First-principles data

## amorphous Ga-Zn oxide (Ga:Zn = 2:1), Ga atom (with a share of the trapped electrons; neighbours O at 1.88, 1.90 and 1.99 Å; nearest metal Ga at 2.40 Å; 3.27 Å from the defect) at an O vacancy holding one H (charge -1; as H on metal; the missing O was bonded to 3 Ga; nearest metals Ga at 1.9 Å, Ga at 1.9 Å, Ga at 2.3 Å, Zn at 3.2 Å and Ga at 3.3 Å)
HSE06 ΔSCF on r2SCAN geometries results
remark: not checked against measurements; a learned potential made the glass; metals trap two of the electrons, and in HSE06 such forms are almost never as stable as charge +1; without the cell's charged background, about 0.2 eV higher per unit of positive charge
gallium 2p core-level binding energy minus its mean value in the film without defects: -0.66 eV

## α-PbO2-like TiO2 with 2 Ti → Dy and 1 O vacancy per 8-formula-unit cell, lowest arrangement found, stress-free, space group P1
HSE06 on r2SCAN+rVV10 geometries results
remark: not checked against measurements; the α-PbO2-type cell is probably only metastable; the α-PbO2-type cell is partly reconstructed; the α-PbO2-type cell's phonons weren't tested; 4f levels left out
calculated bandgap energy: 4.55 eV

## aqueous cleavage of the Si-O bond of Si(OH)2-O in the ring Si(OH)2O(Si(OH)2O)2 (a cluster model of strained SiO2) by water, 3 further explicit waters, in pure water, associative path
PBE0-D3(BJ)/SMD//B3LYP-D4 results
remark: this method missed its lab check
free energy of activation ΔG_act (25 °C, max. rise from reactants or any prior minimum): 86.5 kJ mol⁻¹
per-bond log10 TST rate (rate in s⁻¹) in water alone at T = 25 °C: -2.4

## NiSi (space group Pnma), MnP-type structure, axes b < a < c, in shear on (100) along [010], other stresses relaxed
r²SCAN results
deformation energy (1.4% strain in shear): 1.0 meV/atom
deformation energy (3.5% strain in shear): 6.3 meV/atom
deformation energy (7% strain in shear): 25.0 meV/atom
deformation energy (10.5% strain in shear): 55.1 meV/atom
deformation energy (10.9% strain in shear): 59.4 meV/atom
deformation energy (11.4% strain in shear): 68.5 meV/atom

## S substituting for Sc at the Σ11 (113)[1-10] symmetric tilt grain boundary in L12 Al3Sc, one solute atom per 1.11 nm²
RPBE results
remark: not checked against measurements
Rice-Wang change in work of separation per solute atom, solute at its most stable site on either fracture surface (negative if embrittling): -1.80 eV

## fully passivated Si(100)-2×1 with one OH on each dimer atom along one side of the row and one H on each along the other, band of the bend of OH bonded to Si (mixed with the motion of the slab's own bonds; 4 modes per cell), 1.2 nm² cell
GGA-PBEsol results
remark: not checked against measurements; rough, from few k-points
infrared intensity per cell, sum of the two in-plane polarizations: 450 km/mol

## surface reaction CH3N(CH)NH_ads → CH3N(CH)N_ads + H_ads on single-crystal Pt(111)
RPBE//rev-vdW-DF2 results
remark: not checked against measurements
reaction energy with each species adsorbed separately: 0.14 eV

## porous OSG (SiCOH) network of composition Si27C18O45H54 with three Si atoms for every two methyl groups, reaction Si-CH3 + H2O → Si-OH + CH4 of one molecule with one Si-CH3 bond, mean over 3 typical bonds
r2SCAN on r2SCAN+rVV10 geometries results
remark: the same calculation in r2SCAN+rVV10 missed its lab check on reaction energies; the glass is a bond-switching model
ΔE_rxn (vs. free molecule + empty glass, by-product removed to the gas phase, negative = favourable): -1.21 eV

## α-In2Se3/α-In2Se3 bilayer (top layer fourfold side down, bottom layer fourfold side up) undergoing interlayer translation from AcBbA BcCaB to AcBbA CaAbC, under a vertical pressure of 8 GPa, sites lettered from the bottom, anions in capitals
HSE06-D3(BJ) on r2SCAN+rVV10 geometries results
remark: not checked against measurements; a layer's own planes slip at some shifts, so it may keep its form only by symmetry; the stacking is a saddle in r2SCAN+rVV10 once the layers' own planes may shear; rough at this method's coarser settings
change in the potential step ΔV = V(vacuum above) − V(vacuum below): -20.9 mV
2D ferroelectric polarization (half the magnitude of the out-of-plane dipole change per area on switching): 0.092 pC/m

## Cl–Sc pair (neutral atoms, isolated), lowest electronic state found, head-on collision, by centre-of-mass energy
scalar-relativistic ωB97M-V results
remark: not checked against measurements
distance of closest approach at 1000 eV: 0.4625 Å
distance of closest approach at 3000 eV: 0.3012 Å

## aluminum- and titanium-doped Pca2_1 ZrO2 with the two dopants on 12.5% and 6.25% of the cation sites respectively and 3.12% of the O sites vacant for charge compensation, stress-free, one quasi-random Zr26Al4Ti2O62 cell, single domain, axis 1 the long one and 3 along the polarization as counted from fluorite
HSE results
remark: not checked against measurements; the polar phase is strongly distorted
piezoelectric constant e33: -2.00 C/m2
piezoelectric constant e31: -2.10 C/m2
piezoelectric constant e32: -1.43 C/m2
piezoelectric constant e15: -0.24 C/m2
piezoelectric constant e24: 0.36 C/m2

## monoclinic HfO2, Na-on-Hf substitution, charge -3, no free-carrier scattering, averaged over directions
r2SCAN + T-matrix and Boltzmann transport results
remark: this method missed its lab check on dopants that give free carriers; the defect's scattering is probably a little low; the host's anharmonic force constants fit less well than usual
300 K lattice thermal conductivity at a defect density of 1E17 cm-3: 13.0 W/m-K
lattice thermal conductivity at 300 K for a defect concentration of 1 × 10¹⁸ cm⁻³: 13.0 W/m-K
phononic thermal conductivity at 300 K with 1 × 10¹⁹ defects per cubic centimetre: 12.7 W/m-K
κph (T = 300 K, N_def = 1 × 10²⁰ cm⁻³): 10.3 W/m-K
lattice thermal conductivity at 300 K for a defect concentration of 1 × 10²¹ cm⁻³: 5.26 W/m-K

## decomposition CH3CH* → CH2CH* + H* over Ni-terminated δ-Ni2Si(100), indexed with b < a < c
RPBE//rev-vdW-DF2 results
activation energy from the adsorbed reactant: 0.42 eV

## alpha-MoSi2 (space group I4/mmm), Ag on Mo's site
r²SCAN results
remark: not checked against measurements
lowest eigenvalue of the elastic dipole tensor (positive for lattice expansion): 5.1 eV
intermediate principal elastic dipole component (sign convention: positive = expansive): 9.3 eV
largest principal value of the elastic dipole tensor (positive for lattice expansion): 9.3 eV

## Ge–La pair (neutral atoms, isolated), lowest electronic state found, spin-unrestricted
scalar-relativistic r2SCAN results
difference between the numbers of majority- and minority-spin electrons at 1.3 Å: 1
difference between the numbers of majority- and minority-spin electrons at 1.4 Å: 1
difference between the numbers of majority- and minority-spin electrons at 1.5 Å: 1
difference between the numbers of majority- and minority-spin electrons at 1.6 Å: 1
difference between the numbers of majority- and minority-spin electrons at 1.8 Å: 1
difference between the numbers of majority- and minority-spin electrons at 2 Å: 1

## amorphous oxide of Ga and Zn in the atomic ratio 1:2, O atom (bonded to 2 Ga and 1 Zn at 1.83 to 1.99 Å), defect-free, quenched sample 2
HSE06 on r2SCAN geometries results
remark: such values missed their lab check; a learned potential made the glass
nuclear quadrupole coupling constant C_Q of ¹⁷O: 4.55 MHz

## O vacancy with added H and F near the interface of amorphous Al2O3 on amorphous InGaZnO4, 0.4 Å into the amorphous Al2O3 from interface 2
HISS results
remark: one site in one model; includes a wider rearrangement of the stack; an unsure charge correction; a lower structure may be missing; not checked against measurements
binding energy (positive if bound) relative to a free H atom and a free F atom (charge +2 before and after): 8.28 eV
binding energy (positive if bound) relative to a free H atom and a free F atom (Fermi level at the VBM of amorphous InGaZnO4): 8.28 eV
binding energy (positive if bound) relative to a free H atom and a free F atom (Fermi level at mid-gap of amorphous InGaZnO4): 8.28 eV
binding energy (positive if bound) relative to a free H atom and a free F atom (Fermi level at the CBM of amorphous InGaZnO4): 8.28 eV

## SiGe (F-43m) with Bi replacing 3.7% of the Ge atoms (8.7×10²⁰ cm⁻³), ordered alloy, periodic array of neutral dopants, at the undoped r2SCAN lattice, no spin-orbit coupling
HSE06 on r2SCAN geometries results
remark: not checked against measurements
band velocity at the Fermi surface normalized to the undoped band's (corrected for the dopant array's band folding): 1.01
spectral weight of the unfolded band at the Fermi surface: 94 %
relative Bi weight in the band's Fermi-surface states: 5.6 %
projection of the pristine host band onto the atom the dopant replaces, at the Fermi surface: 2.0 %

## Co(0001) with adsorbed SiH4 and no other surface species or termination layer, coverage 1.19 per nm², reacted: split into SiH3 (on Co) and H (on Co), 1 Si-H bond opened
r2SCAN+rVV10 results
length of the shortest adsorbate-to-surface Si-Co bond: 2.25 Å
length of the shortest adsorbate-to-surface H-Co bond: 1.63 Å

## amorphous In-Ga-Zn-O (In:Ga:Zn = 5:1:6), Zn atom (bonded to 4 O; 3.87 Å from the defect) at an O vacancy (charge 0; the missing O was bonded to 3 In and 1 Zn; nearest metals In at 1.5 Å, Zn at 1.8 Å, In at 2.3 Å, In at 2.9 Å and Zn at 3.3 Å)
r²SCAN results
remark: such values missed their lab check; a learned potential made the glass
QCC C_Q for Zn-67: -12.6 MHz
asymmetry parameter of the nuclear quadrupole interaction: 0.75

## gaseous Ta(NtBu)(OH)3⁻, doublet, anion of: (tert-butylimido)trihydroxotantalum
ωB97X-D3(BJ) results
remark: the ion is at best metastable
Hirshfeld charge of the tantalum atom: 0.48 e
Hirshfeld charge on the NtBu ligand: -0.56 e
min. Hirshfeld charge, single OH ligand: -0.33 e
highest Hirshfeld charge on an OH ligand: -0.27 e
Hirshfeld spin population on the Ta atom: 0.81
integrated Hirshfeld spin density on the tert-butylimido ligand: 0.03

## Be–Xe pair (neutral atoms, isolated), lowest electronic state found, the interaction energy over the bare nuclei's repulsion
scalar-relativistic r2SCAN results
remark: not checked against measurements
screening function at r = 0.125 Å: 0.396
screening function at r = 0.15 Å: 0.347
screening function at r = 0.2 Å: 0.273
screening function at r = 0.25 Å: 0.215
screening function at r = 0.3 Å: 0.170
screening function at r = 0.35 Å: 0.139

## the aqueous oxidation of the Ge-Ge bond of GeH2(GeH3)-GeH3 (a cluster model of germanium) by H2O2 with H3O⁺, 3 further explicit waters, etchant at 1 mol/L, its parts already together, one-step oxidation
ωB97M-V/SMD//B3LYP-D4 results
remark: this method missed its lab check; probably too high, as this functional overestimates saddles with a long O-O bond; ωB97M-V's barriers for Ge and SiGe are far above those from measured etch rates
free energy of activation ΔG_act (25 °C, max. rise from reactants or any prior minimum): 148.3 kJ mol⁻¹
base-10 logarithm of the per-bond Eyring rate in s⁻¹ at 25 °C and a pre-associated etchant concentration of 1 mol L⁻¹: -13.2

## amorphous W50Si20N30 with one added Mo atom, relaxed from the largest voids, mean over sites
r²SCAN results
remark: not checked against measurements; a learned potential made the glass; the glass settled further at some sites
solution energy relative to bulk Mo: 0.38 eV